Computed values

Calculations on Hf2AlN MAX phase [P63/mmc] with HSE yield a computed E_gap of 0.00 eV.

With HSE, we obtain for CsMg4P3 [P4/mmm] a computed E_gap of 2.05 eV.

Calculations on SiCl4 [I-42m] (on the lattice of SiBr4) with rev-vdW-DF2 yield a computed E_gap of 5.49 eV.

With LDA, we obtain for ZrHfNbN3 [P3m1] (-2.25% biaxial strain in the (0001) plane, other dimensions held) a computed E_gap of 0.00 eV.

Calculations on monoclinic ZrSSe [P21/m] with r²SCAN yield a computed E_gap of 0.91 eV. In experiments on ZrSSe (P-3m1), the band gap is 1.46 eV (single crystal, n-type, approximate).

Calculations on trigonal Al3CuAg2 [P3m1] with r2SCAN+D3(BJ)-ATM+SOC yield a computed E_gap of 0.00 eV.

Calculations on Rh2CuTi3 [Cmmm] with GGA-PBEsol yield a computed E_gap of 0.00 eV.

With r²SCAN, we obtain for trigonal Mo4NbV [P-3m1] a computed E_gap of 0.00 eV.